AK13 run on Li2Na2SSe in P4mm finished: mean electronic relative permittivity = 3.179, long-wavelength refractive index (mean over directions) = 1.783, birefringence (extraordinary less ordinary index) = -0.038
LDA run on Ru2GeAl in P4/mmm finished: density of states within about 0.2 eV of the Fermi level = 0.482 states/eV per atom, mean Fermi velocity = 4.883 10⁵ m/s
HSE06 run on PtRb2Se2 in Immm, (100) plane strained biaxially by +3.6%, remaining dimensions unchanged finished: calculated band gap = 2.0 eV
HSE06 run on AgNa3Cl3Br in Pm-3m (remark: doubtful: it includes the strain energy of another functional's geometry) finished: energy of mixing from Na4Cl3Br and Ag4Cl3Br in the Pm-3m structure = 8.139 meV/atom
r2SCAN run on hexagonal YSi2 (remark: without LO-TO splitting) finished: highest zone-center phonon frequency = 409 cm-1
HSE06+D3(BJ) run on Nb2TiPtS8 in P3m1, biaxial ε∥ = -1.2%, (0001) plane finished: calculated band gap = 0.0 eV
LAK run on Cd2ZnMgTe4 in Cm (remark: doubtful: it includes the strain energy of another functional's geometry) finished: formation energy = -0.7 eV/atom
r2SCAN+D3(BJ) run on Re2WS5Te in Cm finished: formation energy = -0.5 eV/atom
HSE06 run on Sn2W in I4/mcm finished: bulk modulus = 144 GPa
TM run on Cu2YMg in Fm-3m, constrained to the MgScCu2 lattice finished: density of states within about 0.2 eV of the Fermi level = 0.749 states/eV per atom, mean Fermi velocity = 4.586 10⁵ m/s
PBEsol run on AuRu2Y3 in P4/mmm finished: shear modulus (Hill average) = 44.24 GPa, Young's modulus (Hill average) = 117.4 GPa, elastic constant C11 = 199.3 GPa, elastic constant C12 = 55.24 GPa, elastic constant C13 = 87.70 GPa, elastic constant C33 = 158.7 GPa
AM05 run on HfFeGa5 in P4/mmm, -1.2% uniaxial strain along [100] finished: calculated band gap = 0.0 eV